DFT results

* Hf₀.₅Zr₀.₅O₂:Er (Pca2₁, 6.25% cation-site substitution, 1.56% of O sites vacant for charge balance), polar-phase (001) in-plane lattice, ε∥ = +2%, this phase in its lowest-energy epitaxial orientation, single quasirandom Hf₁₅Zr₁₅Er₂O₆₃ supercell: r²SCAN+rVV10 effective coordination number of Er 6.3, average bond distance of Er to its bonded neighbors 2.261 angstrom, effective coordination number of Hf 6.6, average bond distance of Hf to its bonded neighbors 2.139 angstrom, effective coordination number of Zr 6.5, average bond distance of Zr to its bonded neighbors 2.148 angstrom